Computed values

Q: What does DFT-PBEsol give for a kink in the step along [1-11] on the (110) surface of Ta in Im-3m (unreconstructed, from the vicinal (11 7 -2) surface with kinks 7.6 Å apart and terraces 9.0 Å wide, for the Ta atom with 7 neighbours within 3.41 Å)?
A: The outward displacement from the bulk position normal to the vicinal surface is -0.33 Å, the mean signed deviation of bond lengths from their bulk values is -5.1 % and the centre of gravity of the occupied d states referenced to the Fermi energy is -1.56 eV.

Task: estimate the r²SCAN+rVV10 result for a single Bi adatom on Mo(100) (remark: this method missed its lab check on metal adatoms; the slab's magnetism may be an artefact).
Answer: adatom binding energy relative to the free atom (negative = bound) -4.814 eV

Q: What does r²SCAN on r²SCAN+rVV10 geometries give for one Kr atom in vitreous ZrSiO₄ (most favorable site in one cell, center to nearest glass atom 2.76 Å before insertion, shortest contact after insertion 3.09 Å for Kr–O) (remark: not checked against measurements; a learned potential made the glass; bonds of the glass change)?
A: The E(host + dissolved gas) − E(host) − E(free gas) is 0.33 eV.

Q: What does RPBE//r²SCAN+rVV10 give for the reaction O-Y(C5H5)2* + O3 → O-Y(C5H5)(C5H5O3)* (oxidant's insertion; following O-H* + YCp3 → O-Y(C5H5)2* + CpH; the grafted Y is bonded to one O and one OH of the surface) on α-cristobalite SiO₂(101) terminated by 4.9 non-geminal single silanol groups per nm² (1.63 nm² surface cell) (remark: not checked against measurements; one determinant describes ozone poorly)?
A: The activation barrier from the adsorbed state is 0.33 eV, the ETS relative to separated reactants is 0.12 eV and the reverse activation barrier Ea(rev) is 0.44 eV.

Task: estimate the DFT-r2SCAN result for an O atom (bonded to 2 In, 1 Ga and 1 Zn; 2.83 Å from the defect) at interstitial H (charge -1; as H on metal; nearest metals Ga at 1.5 Å, Ga at 2.5 Å, Ga at 2.7 Å, In at 2.9 Å and In at 3.2 Å) in amorphous In-Ga-Zn-O (In:Ga:Zn = 2:3:1) (remark: such values missed their lab check; a learned potential made the glass; usually not the lowest form at this charge).
Answer: NQCC C_Q for ¹⁷O 2.23 MHz and electric field gradient asymmetry parameter 0.54

Task: estimate the LAK on r²SCAN geometries result for an O atom (neighbours In at 2.09 Å (which has 6 O), In at 2.11 Å (3 O), In at 2.12 Å (5 O); 3.29 Å from the defect) at an O vacancy holding one H (charge 0; as H on metal; the missing O was bonded to 1 In and 2 Zn; nearest metals Zn at 1.6 Å, Zn at 2.0 Å, In at 2.1 Å, Zn at 3.8 Å and In at 4.0 Å) in low-density amorphous InGaZnO₄ (5.24 g/cm³) (remark: not checked against measurements; a learned potential made the glass; it may ionize in a larger cell; this form is never the stable one in HSE06).
Answer: ¹⁷O isotropic hfcc -88.0 MHz, ¹⁷O hyperfine principal value (smallest in magnitude) -79.0 MHz, oxygen-17 principal hyperfine parameter A of intermediate magnitude -79.0 MHz and oxygen-17 principal hyperfine parameter A of largest magnitude -107 MHz

Q: What does r²SCAN on HSE06 geometries give for Na on Zn's site next to a vacancy of O in wurtzite ZnO in P63mc (charge 0, spin 1/2, about Cs symmetry, nucleus: O with 4 Zn at 1.93 to 2.01 Å, 3.24 Å from the atom with the most spin, mean of 2 alike) (remark: this charge is never the stable one)?
A: The electric quadrupole interaction constant eQV_zz/h of O-17 is -0.74 MHz and the Voronoi atomic spin population ρ is 0.031 electrons.

Task: estimate the HSE06 on r²SCAN geometries result for an O atom (bonded to 4 In at 2.07 to 2.41 Å) in amorphous In-Ga-Zn oxide (In:Ga:Zn = 4:1:1) (defect-free, quenched sample 7) (remark: such values missed their lab check; a learned potential made the glass).
Answer: NQCC C_Q for ¹⁷O 2.74 MHz

Task: estimate the r²SCAN+rVV10 on rev-vdW-DF2 geometries result for an ordered monolayer of the phosphonic acid C10H6F17O3P (R-PO(OH)2 → RPO3H* + ½ H2, R = 1H,1H,2H,2H-perfluorodecyl) on pristine Ta-terminated θ-TaN (0001) surface (molecules packed at 3.36 per nm², 1 to a cell) (remark: not checked against measurements; the uncoated surface has a lower, rebuilt form; a packing that reacted further is lower, so the layer may not last).
Answer: grafting energy per molecule from the vapour onto the ungrafted surface (favourable when negative) -3.80 eV

Q: What does PBEsol on HSE06 geometries give for a gold–gallium defect pair (AuSi–GaSi) in elemental silicon-I (charge -1, spin 1/2, about Cs symmetry, nucleus: Si with 4 Si at 2.35 to 2.37 Å, 2.36 Å from the atom with the most spin, mean of 2 alike)?
A: The Voronoi atomic spin population ρ is 0.037 electrons.

Task: estimate the HSE06 on r²SCAN geometries result for an In atom (with a share of the trapped electrons; neighbours O at 2.19, 2.20, 2.21, 2.26 and 2.28 Å; nearest metal Zn at 2.82 Å; 6.67 Å from the defect) at interstitial H (charge -1; as a hydroxyl; nearest metals Zn at 2.7 Å, In at 2.7 Å, Zn at 2.8 Å, Zn at 3.1 Å and Zn at 3.1 Å) in amorphous In-Zn-O with In:Zn = 1:2 (remark: such values missed their lab check, which had only other elements; a learned potential made the glass; it may ionize in a larger cell; metals trap two of the electrons, and in HSE06 such forms are almost never as stable as charge +1; includes a lasting rearrangement of the glass).
Answer: ¹¹⁵In NMR quadrupolar coupling parameter C_Q -133 MHz and electric field gradient asymmetry parameter 0.57

Q: What does rev-vdW-DF2 give for SiCl4 adsorbed on Si-terminated MnP-type RhSi(011) (axes b < a < c) precovered with 3.8 CH2CHCH2 per nm² (1.58 nm² cell) (remark: the layer rearranges into a lower form than its reference)?
A: The maximum Cl-Si bond length within the adsorbate is 2.04 Å.